DFT results

Q: What does r2SCAN give for Cd4SSeTe2 (space group Cm) (remark: without LO-TO splitting)?
A: The maximum zone-center phonon frequency (no LO-TO splitting) is 258 cm-1.

As measured, SiO2 (quartz, P3121) at ambient pressure has a band gap of 9.0 eV (approximate).
Q: What does vdW-DF2 give for alpha-quartz silicon dioxide (at 1.5 GPa)?
A: The calculated Eg is 5.61 eV.

Task: estimate the EV93 result for SnK2GeTe4 (space group Fmm2).
Answer: calculated lowest direct band-gap energy E_dir 0.573 eV

Q: What does optB88-vdW give for GePb2Te3 (space group P-3m1) (at 6 GPa)?
A: The calculated Eg is 0.46 eV.

Q: What does revTPSS give for AlRuY2 (space group P4/mmm)?
A: The average DOS within approximately ±0.2 eV of the Fermi level is 0.528 states/eV per atom and the average vF is 4.797 10⁵ m/s.

Q: What does PET-MAD-S 1.6 (machine-learned potential) give for Sn3CuAu4 (space group Pmm2)?
A: The atomic volume is 21.5 Å3/atom.

Task: estimate the HSE06 result for B2 RhAl (space group Pm-3m) (+1% biaxial strain in the (111) plane).
Answer: average DOS within approximately ±0.2 eV of the Fermi level 0.177 states/eV per atom, average vF 7.834 10⁵ m/s, energy relative to the unstrained structure 3.273 meV/atom and direction-averaged in-plane stress σip (positive for tension) 4.030 GPa

Task: estimate the SevenNet-0 (machine-learned potential) result for Pd4Cu2InSn (space group Cmmm).
Answer: polycrystalline shear modulus in the Voigt-Reuss-Hill approximation 25.96 GPa, E_VRH 73.26 GPa, highest Γ-point phonon frequency of the simulation cell 193.2 cm-1, alloy formation enthalpy from the I4/mmm parent compounds Pd2CuIn and Pd2CuSn -4.427 meV/atom, VRH Poisson's ratio 0.411 and polycrystalline longitudinal sound velocity 4.064 km/s